surface reaction Rh(CH₂CHCH₂)₃_ads → Rh(CH₂CHCH₂)₂(CH₂CHCH)_ads + H_ads on Rh(211) with 7.9 × 10¹⁴ cm⁻² of preadsorbed NH, supercell area of 1.78 nm² by rev-vdW-DF2 (remark: this method missed its lab check on clean surfaces' barriers; an adsorbed state may be short-lived; the layer rearranges into a higher form than its reference, and a lower one may exist; the barrier may be too low, as DFT didn't follow the whole path) => activation barrier relative to the adsorbed reactant 1.12 eV
beta-Si₃N₄ [P6₃/m, No. 176], vanadium-on-Si substitution, charge -2, spin 3/2, about Cs symmetry, nucleus: V with 4 N at 1.98 to 2.00 Å, part of the defect and with the most spin by r²SCAN on HSE06 geometries (remark: not checked against measurements) => CQ(⁵¹V) 8.09 MHz
Ti-O bond breaking by acid hydrolysis (H₃O⁺, aqueous) in the Ti(OH)₃-OTi(OH)₃ cluster model of TiO₂, 1 extra explicit H2O, etchant concentration 1 mol/L, hydrolytic mechanism by r²SCAN-D4/SMD//B3LYP-D4 (remark: this method missed its lab check; the metal has fewer neighbors than in many solids, so may react far more easily than its film; the metal may hold too few waters; with so few waters the barrier may be far off; ωB97M-V's barriers on metals are below measured ones; forms with a further bridge, which can be much lower, were left out) => ΔG‡ at 25 °C (maximum rise in G from the reactants or any prior minimum) 58.2 kJ/mol, log10 of the pseudo-first-order Eyring rate constant per bond in s⁻¹ at 25 °C and 1 mol/L etchant 2.6
wurtzite GaN [P63mc], Al on Ga's site next to a vacancy of N, net spin 0 μB at charge +3 and 1 μB at charge +2 by DD-r²SCAN (remark: one charge is never the lowest (negative U); the pair isn't bound at some charges; such values missed their lab check) => vertical PL energy, conduction band electron captured by the defect at q = +3 1.82 eV, vertical photoionization energy for hole emission from charge state +3 1.87 eV
indium at the coincidence-lattice interface between the (001) faces of Cu and TiN, A = 0.83 nm² per solute, coincidence lattice of 13:9 surface meshes, azimuthal rotation 33.7°, TiN strained by 1.5% and 1.5% by r2SCAN meta-GGA (remark: not checked against measurements; an idealized interface, with no sites tried inside the TiN) => solute segregation energy to the free Cu fracture surface relative to a substitutional site in bulk Cu (negative if bound) -1.46 eV
Si(001)-(2×1) surface covered with adsorbed hydrogen, loss peak (mostly the Si-H stretch of SiH bonded to two Si and Sn) in the infrared difference spectrum (after less before, reacting groups only, field normal to the surface, 20 cm-1 line width) of the step H* + H* → H2(g) (at neighbouring atoms of two dimers in one row (Si-H and Sn-H)), 2.4 nm² surface cell by r²SCAN+rVV10 (remark: the product may have lower forms) => wave number (harmonic) 2157 cm^-1
the reaction CH3OH* + Cl* → CH3O* + HCl* on Mo(110) precovered with 5.3 Cl per nm², 1.12 nm² cell by RPBE//rev-vdW-DF2 (remark: the layer rearranges into a higher form than its reference, and a lower one may exist) => Ea relative to separately adsorbed reactants 0.98 eV
the reaction Ru(C6H6)(chd)* → Ru(chd)* + C6H6* on Al-terminated RuAl(100) precovered with 22.3 Ru per nm², 1.61 nm² cell, chd: 1,3-cyclohexadiene by RPBE//rev-vdW-DF2 (remark: the saddle has no imaginary mode on a rigid slab; the program warned about an electronic state; the search may have missed a lower arrangement of the layer; an earlier saddle may be higher; it binds differently on the clean surface; the clean surface's value is doubtful) => transition-state destabilisation relative to the clean surface, both energies referenced to the gas (positive = less stable) -5.66 eV
amorphous GaZnO_x (Ga/Zn = 1/2), Ga atom (bonded to 4 O; 3.55 Å from the defect) at an O vacancy holding two H (charge +2; as one H on metal and a hydroxyl; the missing O was bonded to 1 Ga and 3 Zn; nearest metals Zn at 1.7 Å, Zn at 2.0 Å, Zn at 2.9 Å, Ga at 3.0 Å and Zn at 3.1 Å) by r2SCAN meta-GGA (remark: such values missed their lab check; a learned potential made the glass; includes a lasting rearrangement of the glass; the sign means little, as η is near 1) => C_Q (e²qQ/h) of ⁷¹Ga -8.4 MHz, η (EFG) 0.98
cubic Y2O3 [Ia-3], vacancy of Y next to interstitial H, charge -1, spin 1/2, on the Y site with 6 O at a mean 2.28 Å, about C1 symmetry, nucleus: H with 1 O at 0.97 Å, part of the defect, 3.84 Å from the atom with the most spin by DD-PBE0 on HSE06 geometries (remark: this charge is never the stable one) => ¹H isotropic hyperfine coupling constant 0.00 MHz, ¹H dipolar hyperfine coupling T (A∥ = a_iso + 2T) 1.35 MHz, atomic spin population (Voronoi partitioning) -0.001 electrons
amorphous indium gallium zinc oxide with an atomic ratio of In:Ga:Zn = 2:1:3, O atom (neighbours Ga at 1.86 Å (which has 4 O), Zn at 1.96 Å (4 O), Zn at 2.05 Å (4 O), In at 2.26 Å (6 O)), sample 3, generated by quenching, no defect introduced, smeared by 1 eV, energy axis anchored to the peak position measured for ZnO by r²SCAN with a full core hole (remark: not checked against measurements; a learned potential made the glass) => oxygen K-edge photoabsorption cross section at peak 1 of 2 1.08 Mb, O K-edge XAS intensity at the top of peak 2 of 2 (as a cross section) 0.94 Mb
gaseous ZnF, name: zinc monofluoride by binary-encounter-Bethe (BEB) theory on G0W0 levels//ωB97X-D3(BJ) (remark: not checked against measurements) => electron impact energy at maximum σ_ion 109 eV
wurtzite GaN with Zn on 12.5% of the cation sites and Ge on 12.5% of the cation sites, stress-free, one quasi-random Ga36Zn6Ge6N48 cell, single domain by r²SCAN+rVV10 => e33 (clamped-ion) -0.86 C/m2, e33^int 1.59 C/m2, clamped-ion elastic constant C33 458 GPa
reaction Al(dmap)Cl* → Al(dmap)* + Cl* on Al-terminated Ni2Al3(10-11), dmap: 1-dimethylamino-2-propoxide by harmonic transition-state theory on r²SCAN+rVV10//rev-vdW-DF2 (remark: the same calculation in rev-vdW-DF2 missed its lab check on barriers; an earlier saddle may be higher) => log10 of the forward rate constant in s⁻¹ at 200 °C 8.3, log10 of the forward rate constant in s⁻¹ at 300 °C 9.0, log10 of the forward rate constant in s⁻¹ at 400 °C 9.5, log10 of the backward rate constant in site⁻¹ s⁻¹ at 300 °C and unit coverages 9.1
bare Ru(0001), band of the antisymmetric C-H stretch of CH3 bonded to three Ru (one mode per cell) at the reacting site after the step AlMe2(OiPr) → AlMe(OiPr)* + Me*, 1.0 nm² cell by rev-vdW-DF2 (remark: such values missed their lab check in r2SCAN+rVV10; the product may have lower forms) => wave number (harmonic) 2780 cm^-1
regular O atom (as a self-trapping site) near the interface of amorphous HfO2 on amorphous InGaZn4O7, 2.3 Å into the amorphous InGaZn4O7 from interface 1, at a site bonded to 1 Ga + 1 In + 1 Zn, Fermi level at the VBM of amorphous InGaZn4O7 by HISS (remark: one site in one model; not checked against measurements) => formation energy of the 0 charge state from the as-built neutral site 0.00 eV
cubic C [Fd3̄m, No. 227], N–Be complex (N_C–Be_C), charge +1, spin 1, about C3v symmetry, nucleus: C with 4 C at 1.51 to 1.55 Å, 1.51 Å from the atom with the most spin, mean of 6 alike by HSE06 hybrid DFT => A(¹³C) principal value (smallest in magnitude) 2.76 MHz, ¹³C hyperfine principal value A2 (intermediate in magnitude) -2.85 MHz, principal ¹³C hyperfine coupling constant of largest magnitude -4.15 MHz, core-polarization contribution to the ¹³C isotropic hyperfine coupling constant -1.90 MHz
rutile TiO₂ [P4₂/mnm, No. 136], H–Al complex (Hᵢ–Al_Ti), charge 0, atom: Al with 6 O at 1.87 to 1.96 Å, part of the defect by HSE06 ΔSCF on r²SCAN geometries (remark: such values missed their lab check, which had only other elements) => Al 2p XPS chemical shift vs. Al on the Ti site (q = -1) 0.08 eV
bare (110) face of GaAs, O atom (bonded to H and C, and to Ga of the surface) of intact adsorbed iPrOH, surface coverage 0.74 nm⁻² by r²SCAN+rVV10 => O-H bond distance 0.98 Å, O-C bond distance 1.47 Å, interatomic distance of the O-Ga bond (adsorbate to substrate) 2.06 Å, height h above the top non-H atom of the adsorbate-free slab 1.0 Å
ordered Hf₀.₅Zr₀.₅O₂ [Pc, No. 7], vacancy–W complex (V_Zr–W_Hf), polar orthorhombic phase, Hf and Zr in alternate (001) planes, charge -1, spin 1/2, about C1 symmetry, nucleus: Zr with 7 O at 2.04 to 2.31 Å, 3.22 Å from the atom with the most spin by HSE06 hybrid DFT (remark: this charge is never the stable one; the isotropic part is numerically unsure by about 3 MHz; the isotropic part lacks core polarization) => ⁹¹Zr isotropic hyperfine coupling constant 1.89 MHz
cubic Mo-Al compound Mo₃Al [Pm3̄n, No. 223], vacancy-assisted Ni migration, substitutional on the Mo site, paired with a Mo vacancy, chemical potentials limited by the elemental phases or spontaneous vacancy formation, competing compounds neglected by PBEsol on r²SCAN geometries (remark: the same calculation in r2SCAN missed its lab check; an upper bound; diffusion in real samples may be far faster) => activation energy of diffusion with equilibrium vacancies, Mo-rich 5.74 eV, activation energy of diffusion with equilibrium vacancies, Al-rich 5.42 eV
amorphous indium gallium zinc oxide with an atomic ratio of In:Ga:Zn = 5:1:6, Zn atom (bonded to 5 O; 3.90 Å from the defect) at an O vacancy (charge 0; the missing O was bonded to 2 In and 2 Zn; nearest metals In at 1.6 Å, In at 1.9 Å, Zn at 2.3 Å, Zn at 2.7 Å and Zn at 2.9 Å) by r2SCAN meta-GGA (remark: not checked against measurements; a learned potential made the glass; with the core hole its sign may differ) => Zn 1s binding energy shift in the initial-state approximation, relative to the Zn mean in the pristine film -0.60 eV, ΔEB(Zn 1s, initial state) with respect to the same site in the defect-free cell 0.09 eV
clean monoclinic HfO₂(001), ordered monolayer of the carboxylic acid C7HF5O2 (R-COOH → RCOO* + H*, R = pentafluorophenyl, H* on a surface anion), 1-molecule cell, 1.9 molecules/nm² by optB88-vdW on rev-vdW-DF2 geometries (remark: this kind of calculation missed its lab check; such changes were mostly too negative; the surface may rebuild to a lower form; the reference surface relaxed to a lower form) => WF shift vs. uncoated substrate (flat-band vacuum-level step) -0.96 eV
amorphous InZnO_x (In/Zn = 2/1), In atom (neighbours O at 2.05, 2.14, 2.15 and 2.22 Å; nearest metal Zn at 2.91 Å; 2.17 Å from the defect) with the most spin in its sphere at an O vacancy with one H 3.1 Å away (charge 0; as H on metal; the missing O was bonded to 3 In and 1 Zn; the metals nearest to the vacant site are In at 1.8 Å, In at 2.2 Å, In at 2.2 Å, In at 3.4 Å and In at 3.5 Å) by r2SCAN meta-GGA (remark: a learned potential made the glass; the structure isn't a minimum in HSE06; this form is never the stable one in HSE06) => s-projected atomic spin population (PAW sphere) 0.033 electrons, l = 1 projected spin population in the atom's PAW augmentation sphere 0.065 electrons, d spin density integrated over the atom's PAW sphere 0.011 electrons